Calculated properties

Formula; Symmetry; Case; Functional; Remark; Formation energy [eV]
vacancy-ordered double perovskite Cs2SnCl6; Fm-3m; neutral Sn vacancy, 36-atom cell, from the pure elements; SevenNet-0+D3(BJ) (machine-learned potential); -; 6.5
Ru2Al3; I4/mmm; neutral Al vacancy (next to 9 Al and 5 Ru), 45-atom cell, Ru-rich; r2SCAN; doubtful; 1.8
CsKH2F4; I422, #97; neutral antisite K on the Cs sublattice, (001) biaxial strain ε = -1.5%, 32-atom cell, relative to the pure elements; RPBE; doubtful: it includes the strain energy of another functional's geometry; -0.8
GaAlAsSb; R3m, #160; neutral vacancy on the Sb sublattice, supercell size: 28 atoms, reference: pure elements; PW91; doubtful: it includes the strain energy of another functional's geometry; 2.0
Si2N2O; Cmc21, #36; neutral O self-interstitial, supercell size: 30 atoms, reference: pure elements; r2SCAN+D3(BJ); doubtful: it includes the strain energy of another functional's geometry; 1.5
B1 RbCl; -; neutral Rb self-interstitial, supercell size: 32 atoms, chemical potential limit: Rb-rich; PBE; doubtful: it includes the strain energy of another functional's geometry; 3.0
InGaPAs; P1; neutral Ga interstitial, 24-atom cell, from the pure elements; PBE+D3(BJ); doubtful: it includes the strain energy of another functional's geometry; 2.2
SnSe2; -; neutral vacancy on the Se sublattice in a sheet, supercell size: 36 atoms, chemical potential limit: Sn-rich; PBE; -; 0.6
Au4Al5Zn3; P-42m, #111; neutral antisite Au on the Zn sublattice (next to 2 Al, 4 Au and 4 Zn), supercell size: 24 atoms, reference: pure elements; PBE; -; 0.3
BeTiB; P-6m2, #187; neutral vacancy on the Ti sublattice, supercell size: 24 atoms, reference: pure elements; PBEsol; doubtful: it includes the strain energy of another functional's geometry; 6.1
chalcopyrite MgSiAs2; -; neutral Si self-interstitial, supercell size: 32 atoms, reference: pure elements; PBEsol; -; 2.7
In3GaTe2Se2; P3m1, #156; neutral antisite Te on the Se sublattice (site 2 of 2), supercell size: 32 atoms, reference: pure elements; SevenNet-l3i5+D3(BJ) (machine-learned potential); -; 0.4